We ran PBE+D3(BJ) on a free-standing 2D crystal of Al$_3$BN$_4$ (remark: doubtful: it includes the strain energy of another functional's geometry) and found that its mixing energy relative to isostructural BN and AlN sheets is 196.7 meV atom⁻¹. We ran SevenNet-l3i5 (machine-learned potential) on a free-standing 2D crystal of Al$_2$BN$_3$ (remark: doubtful: the cell and its end members may not have kept one structure) and found that its mixing energy relative to isostructural BN and AlN sheets is 75.69 meV atom⁻¹. When a free-standing 2D crystal of AlBN$_2$ is calculated with LDA (remark: doubtful: the cell and its end members may not have kept one structure), the mixing energy relative to isostructural BN and AlN sheets is 285.3 meV atom⁻¹.